First-principles data

Task: estimate the DD-PBE0 on HSE06 geometries result for Ta on Hf's site next to Y on Hf's site in monoclinic HfO2 (P21/c) (charge -1, spin 1/2, about C1 symmetry, nucleus: O with 1 Hf at 2.00 Å, 1 Ta at 2.02 Å and 1 Y at 2.28 Å, 2.02 Å from the atom with the most spin).
Answer: ¹⁷O A_iso 4.54 MHz, anisotropic ¹⁷O hyperfine coupling constant b (A∥ = a + 2b) -3.71 MHz, e²qQ/h for ¹⁷O -1.92 MHz and integrated spin magnetization in the atom's Voronoi volume 0.039 electrons